Computed values

amorphous InGaZnO<sub>4</sub> with a low mass density of 5.24 g cm⁻³, H that isn't a hydroxyl's at an O vacancy holding one H (charge 0; with one electron trapped on metals)
functional: HSE06 on r2SCAN geometries
remark: not checked against measurements; a learned potential made the glass; such forms are almost never the stable ones; some sites may ionize in a larger cell; some sites aren't minima in HSE06
site-averaged isotropic hyperfine constant of ¹H (14 sites): 48 MHz
minimum isotropic ¹H hyperfine coupling constant over 14 sites: 4 MHz
¹H Fermi contact hyperfine coupling (highest of 14 sites): 138 MHz
1σ dispersion in the isotropic part of the ¹H hyperfine tensor over 14 sites: 42 MHz

am-Ga<sub>2</sub>O<sub>3</sub>, H atom (neighbours Ga at 1.55 Å (which has 4 O); nearest O at 2.52 and 2.56 Å) at an O vacancy holding one H (charge 0; as H on metal; the missing O was bonded to 3 Ga; nearest metals Ga at 1.2 Å, Ga at 1.8 Å, Ga at 2.5 Å, Ga at 3.1 Å and Ga at 3.2 Å)
functional: r²SCAN
remark: not checked against measurements; a learned potential made the glass; this form is never the stable one in HSE06
isotropic hyperfine constant A<sub>iso</sub> of ¹H: 19.1 MHz
principal value of A(¹H) with the smallest magnitude: 16.8 MHz
intermediate-magnitude principal value of the ¹H hyperfine tensor: 18.1 MHz
principal value of A(¹H) with the largest magnitude: 22.3 MHz

amorphous phase of In-Ga-Zn-O with 1:4:1 cation stoichiometry, H atom (neighbours Zn at 2.04 Å (which has 5 O), Ga at 2.14 Å (5 O); nearest O at 2.18 and 2.36 Å) with the most spin in its sphere at interstitial H (charge 0; as H on metal; nearest metals Zn at 2.0 Å, Ga at 2.1 Å, Ga at 2.6 Å, Ga at 2.9 Å and Ga at 3.2 Å)
functional: HSE06 on r2SCAN geometries
remark: a learned potential made the glass; this form is never the stable one in HSE06
isotropic hyperfine constant A<sub>iso</sub> of ¹H: 1167 MHz
principal value of A(¹H) with the smallest magnitude: 1163 MHz
intermediate-magnitude principal value of the ¹H hyperfine tensor: 1169 MHz
principal value of A(¹H) with the largest magnitude: 1169 MHz

amorphous In-Ga oxide (In:Ga = 1:2), H atom (neighbours In at 1.93 Å (which has 4 O), In at 2.03 Å (4 O); nearest O at 2.77 and 2.79 Å) at an O vacancy holding one H (charge 0; as H on metal; the missing O was bonded to 2 In and 1 Ga; nearest metals In at 1.8 Å, Ga at 1.9 Å, In at 2.4 Å, Ga at 3.2 Å and Ga at 3.3 Å)
functional: r²SCAN
remark: not checked against measurements; a learned potential made the glass; it may ionize in a larger cell; this form is never the stable one in HSE06
isotropic hyperfine constant A<sub>iso</sub> of ¹H: 176 MHz
principal value of A(¹H) with the smallest magnitude: 167 MHz
intermediate-magnitude principal value of the ¹H hyperfine tensor: 170 MHz
principal value of A(¹H) with the largest magnitude: 192 MHz

amorphous In-Ga-Zn oxide (In:Ga:Zn = 1:3:6), H atom (neighbours Zn at 1.74 Å (which has 3 O), Zn at 1.75 Å (3 O); nearest O at 2.42 and 2.45 Å) with the most spin in its sphere at interstitial H (charge 0; as H on metal; nearest metals Zn at 1.7 Å, Zn at 1.7 Å, Ga at 2.8 Å, Zn at 2.8 Å and Zn at 3.1 Å)
functional: HSE06 on r2SCAN geometries
remark: a learned potential made the glass; the structure isn't a minimum in HSE06; this form is never the stable one in HSE06
isotropic hyperfine constant A<sub>iso</sub> of ¹H: 800 MHz
principal value of A(¹H) with the smallest magnitude: 797 MHz
intermediate-magnitude principal value of the ¹H hyperfine tensor: 799 MHz
principal value of A(¹H) with the largest magnitude: 804 MHz

amorphous In-Ga oxide (In:Ga = 1:5), H atom (neighbours Ga at 1.57 Å (which has 3 O); nearest O at 2.66 and 2.73 Å) at an O vacancy holding one H (charge 0; as H on metal; the missing O was bonded to 1 In and 2 Ga; nearest metals Ga at 1.9 Å, In at 2.1 Å, Ga at 2.1 Å, Ga at 3.1 Å and Ga at 3.6 Å)
functional: r²SCAN
remark: not checked against measurements; a learned potential made the glass; this form is never the stable one in HSE06
isotropic hyperfine constant A<sub>iso</sub> of ¹H: 69.7 MHz
principal value of A(¹H) with the smallest magnitude: 63.8 MHz
intermediate-magnitude principal value of the ¹H hyperfine tensor: 65.2 MHz
principal value of A(¹H) with the largest magnitude: 80.3 MHz

amorphous In-Ga-Zn oxide (In:Ga:Zn = 4:1:1), H atom (neighbours Zn at 1.81 Å (which has 4 O); nearest O at 1.86 and 2.51 Å) with the most spin in its sphere at interstitial H (charge 0; as H on metal; nearest metals Zn at 1.8 Å, Zn at 2.3 Å, Zn at 2.3 Å, Ga at 2.3 Å and Ga at 2.5 Å)
functional: HSE06 on r2SCAN geometries
remark: a learned potential made the glass; the structure isn't a minimum in HSE06; this form is never the stable one in HSE06
isotropic hyperfine constant A<sub>iso</sub> of ¹H: 956 MHz
principal value of A(¹H) with the smallest magnitude: 954 MHz
intermediate-magnitude principal value of the ¹H hyperfine tensor: 955 MHz
principal value of A(¹H) with the largest magnitude: 959 MHz

amorphous phase of In-Ga-Zn-O with 2:1:2 cation stoichiometry, H atom (neighbours Zn at 1.66 Å (which has 4 O); nearest O at 2.66 and 2.68 Å) with the most spin in its sphere at interstitial H (charge 0; as H on metal; nearest metals Zn at 1.7 Å, Ga at 3.0 Å, Zn at 3.4 Å, In at 3.4 Å and In at 3.5 Å)
functional: LAK on r2SCAN geometries
remark: a learned potential made the glass; the structure isn't a minimum in HSE06; this form is never the stable one in HSE06
isotropic hyperfine constant A<sub>iso</sub> of ¹H: 919 MHz
principal value of A(¹H) with the smallest magnitude: 917 MHz
intermediate-magnitude principal value of the ¹H hyperfine tensor: 918 MHz
principal value of A(¹H) with the largest magnitude: 920 MHz